First-principles data

| Compound | Functional | Length of the newly formed Sc–H bond in the first product [Å] | Mayer bond order of the new Sc-H bond in the first product | Charge on Sc in the first product from Hirshfeld population analysis [e] | Interatomic distance R(H-Br) of the newly created bond in the second product [Å] | Second-product Mayer bond order for the newly created H–Br bond |
|---|---|---|---|---|---|---|
| protonolysis reaction ScHBr2(g) + H2(g) → ScH2Br(g) + HBr(g) | ωB97X-D3(BJ) | 1.80 | 0.96 | 0.69 | 1.42 | 0.99 |